First-principles data

Compound, Case, Theory, Shortest Al-Al bond length at the adsorbate/surface interface [Å], Shortest adsorbate-to-substrate C–Al bond distance [Å], Shortest adsorbate-to-substrate N–Al bond distance [Å], Intra-adsorbate Al–C bond length [Å], Longest C-C bond length in the adsorbate [Å], Intra-adsorbate Al–N bond length [Å]
Al(iPr-amd)Cl adsorbed on Al-terminated Ni2Al3(10-11), "iPr-amd: N,N'-diisopropylacetamidinate", rev-vdW-DF2, 2.52, 2.08, 2.02, 2.50, 1.53, 1.97